Calculated properties

Q: What does r²SCAN+U and HSE06 give for Ca2 Nb1 O6 V1 [No. 2]?
A: The strongest IR peak position is 553 cm⁻¹, the integrated IR intensity (strongest peak) is 1957 km/mol, the sum of IR intensities is 14092 km/mol and the largest ωLO among the polar modes is 799 cm⁻¹.

Task: estimate the r²SCAN+rVV10 and r²SCAN result for Ba1 S3 Se1 [No. 62].
Answer: strongest IR peak position 352 cm⁻¹, integrated IR intensity (strongest peak) 326 km/mol, sum of IR intensities 1186 km/mol and largest ωLO among the polar modes 388 cm⁻¹

Task: estimate the r2SCAN meta-GGA result for CdTiO3 [Pmc21].
Answer: strongest IR peak position 33 cm⁻¹, integrated IR intensity (strongest peak) 2109 km/mol, sum of IR intensities 9205 km/mol and largest ωLO among the polar modes 762 cm⁻¹

Task: estimate the r²SCAN+rVV10 and r²SCAN result for MgCd4Se5 [I-4].
Answer: strongest IR peak position 171 cm⁻¹, integrated IR intensity (strongest peak) 529 km/mol, sum of IR intensities 1798 km/mol and largest ωLO among the polar modes 296 cm⁻¹

Task: estimate the r²SCAN+rVV10 and r²SCAN result for Ca1 H2 O2 [No. 164].
Answer: strongest IR peak position 283 cm⁻¹, integrated IR intensity (strongest peak) 1394 km/mol, sum of IR intensities 2021 km/mol and largest ωLO among the polar modes 3803 cm⁻¹

Q: What does r2SCAN meta-GGA give for BiBO3 [P21/c]?
A: The strongest IR peak position is 1192 cm⁻¹, the integrated IR intensity (strongest peak) is 1771 km/mol, the sum of IR intensities is 5577 km/mol and the largest ωLO among the polar modes is 1355 cm⁻¹.

Q: What does r²SCAN+rVV10 and r²SCAN give for Ag4Hg3Sn2Se9 [P1]?
A: The strongest IR peak position is 235 cm⁻¹, the integrated IR intensity (strongest peak) is 170 km/mol, the sum of IR intensities is 2190 km/mol and the largest ωLO among the polar modes is 241 cm⁻¹.

Task: estimate the r²SCAN+U and HSE06 result for Ba1 F5 Mn1 [No. 19].
Answer: strongest IR peak position 590 cm⁻¹, integrated IR intensity (strongest peak) 231 km/mol, sum of IR intensities 1770 km/mol and largest ωLO among the polar modes 659 cm⁻¹